At the rev-vdW-DF2 level, the band of the Si-H stretch of SiH bonded to three Si (one mode per cell) at the reacting site after the step Si2H6(g) → Si2H5* + H* (at neighbouring atoms of two dimers in one row (bare Si and bare Ge)) on adsorbate-free Si(001)-(2x1) (2.4 nm² cell) (remark: the product may have lower forms) shows a harmonic vibrational wavenumber ν̃ of 2063 cm^-1. According to rev-vdW-DF2, the band of the torsion of OH bonded to Si (the lower in wavenumber of 2 such; 2 modes per cell) at the reacting site after the step O-SiHCl2* + H2O → O-SiHCl(OH)* + HCl (earlier: SiHCl3 binds at O-H and loses Cl as HCl) on amorphous SiO2 surface with 4.1 OH groups per nm² (1.5 nm² cell) (remark: such values missed their lab check in r2SCAN+rVV10; one small patch, and a learned potential made the glass; the product may have lower forms; less sure, as it couples to atoms that were held) has a harmonic vibrational frequency (intensity-weighted average) of 587 cm^-1.